{"formula": "ordered In0.25Ga0.75Se", "case": "two-dimensional crystal", "xc": "HSE06", "remark": "doubtful", "electron affinity (EA) [eV]": 3.65}
{"formula": "Co2Sb", "sg": "P4/nmm", "xc": "PBEsol", "C13 [GPa]": 115.8, "C33 [GPa]": 272.0, "C44 [GPa]": 48.12, "largest on-site spin moment [Bohr magnetons]": 0.951}
{"formula": "(11-20) HfSiC2 surface", "sg": "P3m1, no. 156", "case": "10.1 Å thick layer", "xc": "HSE06@PBE", "electron affinity (EA) [eV]": 2.10}
{"formula": "(110) zinc-blende cadmium(II) selenide surface", "sg": "F-43m, no. 216", "case": "6.6 Å thick layer", "xc": "HSE06@PBE", "E_vac − E_VBM [eV]": 6.23, "measured": "CdSe (phase not stated): ionisation energy = 6.62 eV (single crystal, (110) face, 1x1 surface)"}